DFT results

According to HSE, a neutral In vacancy (site 3 of 5) in In5NP2As2 [Cm] (30-atom cell) (remark: doubtful: the moment doesn't fit the electron count, so bands are partly filled on this k-mesh) has a calculated maximum gap around the Fermi energy of 0.317 eV, a calculated gap between the highest occupied and lowest unoccupied levels of 0.000 eV, a cell spin magnetic moment of 0.504 μB and a maximum atom-resolved spin moment of 0.104 μB.
At the r²SCAN level, a Mg-on-Pt substitution in L12 Pt₃Ag [Pm3̄m] (1 out of 24) shows a DOS within ~0.4 eV of EF of 0.784 states/eV per atom.
At the SevenNet-0 (machine-learned potential) level, a (100) slab of IrBiSb [P2₁/c] (d_slab = 18.3 Å) shows a γ_surf of 0.46 J/m2.
At the HISS level, a (110) slab of CoPtNi₃ [I4mm] (d_slab = 7.3 Å) shows a magnetic moment per atom of 0.99 μB per atom.
According to GGA-PBEsol, the (110) surface of Hf3TaMn4 [P4/mmm] (10.9 Å film) has a γ_surf of 2.51 J/m2.
At the N12 level, Na₅HCl₄ [I4/mmm] shows a calculated maximum gap around the Fermi energy of 3.698 eV and a calculated gap between the highest occupied and lowest unoccupied levels of 3.698 eV.
At the r²SCAN level, a Te-on-P substitution (4-fold site) in LiP [P2₁/c] (1 out of 32) shows a cell parameter a of 5.626 Å, a cell parameter along the b axis of 4.982 Å, a cell length c of 10.35 Å and a volumetric strain based on volume per atom of 2.217 %.
According to r2SCAN+rVV10, ScZr2Ni2 [P4/mbm] has a mean atomic volume of 17.5 Å^3/atom.